HCOOH* dissociating to HCO* + OH* on Ir(211) carrying 1.6 preadsorbed (EtCp) per square nanometre (slab cell with a surface area of 1.82 nm²) was studied in harmonic transition-state theory on rev-vdW-DF2 (remark: this method missed its lab check on clean surfaces' barriers; any barrier to entering the layer is left out), where its log10 of the reaction probability per collision from the gas (300 °C, if the layer doesn't block it) equals -0.1.